Simulation summary

PrNdCl6 in P-6 by r2SCAN+rVV10 → formation energy from the elements -2.76 eV per atom
K2TlAs in P2_1/m by r2SCAN+rVV10 → formation energy from the elements -0.43 eV per atom
Fr2NaEuCl6 in Fm-3m by r2SCAN+rVV10 → formation energy from the elements -2.36 eV per atom
RbAuBr2Cl in C2/m by r2SCAN+rVV10 → formation energy from the elements -1.06 eV per atom
W(BO3)2 in C2/m by r2SCAN+rVV10 → formation energy from the elements -2.35 eV per atom
Sc8CTe4S3 in R-3m by r²SCAN → formation energy from the elements -1.56 eV per atom
K2CdI2Br2 in Ama2 by r2SCAN+rVV10 → formation energy from the elements -1.43 eV per atom
BaRhZn2 in R3m by r²SCAN → formation energy from the elements -0.38 eV per atom
C7H5KOS in C2/c by r2SCAN+rVV10 → formation energy from the elements -0.28 eV per atom
LaAu4Zn9 in I4/mcm by r²SCAN → formation energy from the elements -0.39 eV per atom
Cs3Li2Br3Cl2 in I4/mmm by r2SCAN+rVV10 → formation energy from the elements -2.05 eV per atom
SrPtP in P-6m2 by r²SCAN → formation energy from the elements -1.25 eV per atom
Mg7In5 in C2/m by r²SCAN → formation energy from the elements -0.09 eV per atom
Cs2SrP4O12 in I-4 by r²SCAN → formation energy from the elements -2.59 eV per atom
Ca4Cu3Al in Pmm2 by r²SCAN → formation energy from the elements -0.12 eV per atom
YbCrF6 in R-3 by r2SCAN+U → formation energy from the elements -3.56 eV per atom